Computed values

formula  case  theory  remark  IR intensity per cell with the field normal to the surface [km/mol]
SiO2 (amorphous, surface OH: 4.1 nm⁻²)  band of the bend of OH bonded to Si (the highest in wavenumber of 3 such; one mode per cell) at the reacting site before the step O-H* + SiMe3(OEt) → O-SiMe2(OEt)* + CH4, slab model with a cell area of 1.5 nm²  rev-vdW-DF2  not checked against measurements; one small patch, and a learned potential made the glass  22